[G0W0 with the Wannier-Mott model (from r²SCAN)] IrZnSbS2 in #29 (remark: estimated for the indirect exciton, with the direct one at 2.28 eV, and with the binding by the Wannier-Mott model): calculated G0W0+BSE optical gap = 2.03 eV
[DFT (r2SCAN)] MgTiB2O6 in #148: formation energy = -2.92 eV atom⁻¹
[DFT (r2SCAN)] Ni2CoSi6 in #63, spin-orbit: if heavy: electrical resistivity of a square nanowire 8 nm wide at room temperature (r2SCAN, with any SOC correction) = 24.9 μΩ-cm
[DFT (r2SCAN)] alpha-samarium metaborate: formation energy = -2.96 eV atom⁻¹
[r²SCAN+U+rVV10] CuDyO3 in #62: ρ = 8.57 g cm⁻³, formation energy with respect to competing phases = 47 meV atom⁻¹
[DFT (PBEsol)] ZnNiMg2Ge2 (111) surface in #115, treated as non-magnetic: workfunction = 4.29 eV
[DFT (r2SCAN)] BePo in P63mc: ρ = 7.16 g cm⁻³, formation energy with respect to competing phases = 6 meV atom⁻¹, E_coh = 3.11 eV atom⁻¹; vs observed: BePo (sphalerite, F-43m): density 7.3 g/cm³
[DFT (PBEsol)] OsSi2 in C2/m: ρ = 9.75 g cm⁻³, formation energy with respect to competing phases = 27 meV atom⁻¹, density of states at the Fermi energy = 0.13 per eV per atom; vs observed: OsSi2 (orthorhombic, Cmce): density 9.66 g/cm³
[DFT (r2SCAN)] MgZn7O8 in P3m1, (11-20) surface: surface energy γ = 1.21 J/m^2
[r²SCAN+U+rVV10] Co2BeO4 in #62: calculated band gap = 2.35 eV
[r²SCAN+D4] Ge3Si2As in #166: atomic volume = 21.9 Å³/atom
[DFT (PBEsol)] Au2Pd5O8 in #92: ρ = 8.98 g cm⁻³, formation energy with respect to competing phases = 60 meV atom⁻¹, density of states at the Fermi energy = 0.20 per eV per atom
[derived from AMSET without the carriers' screening of phonons (r²SCAN's bands fitted to HSE06's, with spin-orbit coupling), and from the phonons' Boltzmann equation (r²SCAN+rVV10)] Ag5LaBa2Se6 in #12: figure of merit zT at 600 K and optimal hole doping, with κl scaled from its 300 K value = 0.27
[r²SCAN+rVV10] ordered Cu2Cd0.5Zn0.5P8 in #2: compression modulus = 84 GPa
[DFT-LDA] Ba2PbTaO6 in R-3, (10-14) surface: surface energy γ = 0.55 J/m^2
[optB86b-vdW] LiTa2B2N2 in R-3m: atomic volume = 9.8 Å³/atom
[DFT (PBEsol)] InCd12Na in #226: formation energy = 0.00 eV atom⁻¹
[HSE06 with spin-orbit coupling where it matters, averaged at 300 K, over all directions] tetragonal TlF in P4/nmm: direction-averaged hole mass from HSE06 = 1.41 m0
[hybrid DFT (HSE06)] Al2MgAs2Se in #44: calculated minimum direct band gap = 2.72 eV, calculated E_gap with SO coupling = 2.53 eV
[r²SCAN+U] NiPtO4 in P4122: formation energy = -0.68 eV atom⁻¹
[r²SCAN+rVV10] Zn2Sn2As3P in C2, (20-1) surface: surface energy γ = 0.84 J/m^2
[DFT (r2SCAN)] Ga2Ta4C (211) surface in #227: surface energy γ = 2.42 J/m^2
[r²SCAN+rVV10] ZnAlSbSe in Pmn21: ρ = 4.74 g cm⁻³, formation energy with respect to competing phases = 19 meV atom⁻¹, E_coh = 3.25 eV atom⁻¹
[DFT (r2SCAN)] Cs3H2I in #164, carriers: electrons, per-atom: 0.1: Tc at 0.1 e/atom electron doping (r2SCAN) = 0.0 K, anisotropic Tc at a doping of 0.1 electrons per atom (r2SCAN) = 0.0 K, EPC constant λ at an n-type doping level of 0.1 electrons/atom (r2SCAN) = 0.31, α²F-weighted log-average phonon energy from r2SCAN with 0.1 excess electrons per atom = 10.9 meV